Calculated properties

Calculations on ThGeH [No. 63] with anisotropic Eliashberg theory in PBEsol yield a T_c obtained by solving the anisotropic Eliashberg equations of 1.7 K.
With anisotropic Eliashberg theory in PBEsol, we obtain for BaAsH [No. 63] a T_c obtained by solving the anisotropic Eliashberg equations of 4.1 K.
With anisotropic Eliashberg theory in PBEsol, we obtain for AuCu3-type LaBi3 a T_c obtained by solving the anisotropic Eliashberg equations of 2.7 K.
Calculations on LaRhBi [No. 216] with anisotropic Eliashberg theory in PBEsol yield a T_c obtained by solving the anisotropic Eliashberg equations of 14.2 K.
Calculations on LiHfRh2 [No. 225] with anisotropic Eliashberg theory in PBEsol yield a T_c obtained by solving the anisotropic Eliashberg equations of 0.0 K.
Experimentally, Rh2P (Fm-3m) has a superconducting temperature of 1.3 K (C1, formula printed as PRh2). With anisotropic Eliashberg theory in PBEsol, we obtain for Rh2P [No. 225] a T_c obtained by solving the anisotropic Eliashberg equations of 0.0 K.
With anisotropic Eliashberg theory in PBEsol, we obtain for SrHg3 [No. 194] a T_c obtained by solving the anisotropic Eliashberg equations of 2.3 K.
Calculations on PdHgCd2 [No. 139] with anisotropic Eliashberg theory in PBEsol yield a T_c obtained by solving the anisotropic Eliashberg equations of 0.0 K.
Calculations on TcBe2 [No. 227] with anisotropic Eliashberg theory in PBEsol yield a T_c obtained by solving the anisotropic Eliashberg equations of 1.3 K.
With anisotropic Eliashberg theory in PBEsol, we obtain for HfTiSi [I4/mmm] a T_c obtained by solving the anisotropic Eliashberg equations of 1.7 K.
Calculations on Ta2Te [P4/nmm] with anisotropic Eliashberg theory in PBEsol yield a T_c obtained by solving the anisotropic Eliashberg equations of 7.3 K.
Calculations on V3Re3OsSi [No. 166] with anisotropic Eliashberg theory in PBEsol yield a T_c obtained by solving the anisotropic Eliashberg equations of 0.0 K.